Calculated properties

formula; system; theory; Ti–O(carboxyl) bond length [angstrom]; Ti–O_oxo distance [angstrom]; shortest Ti–O(water) distance [angstrom]; max. titanium–water bond length r(Ti–O_w) [angstrom]
aqueous species TiO(C6H5NO2)(H2O)4²⁺; "distorted octahedral, singlet, ligand bound by 1 carboxyl O, protonated at ring N; ligand, in any protonation state: picolinate"; B3LYP-D4/C-PCM with no outer waters; 1.992; 1.621; 2.074; 2.448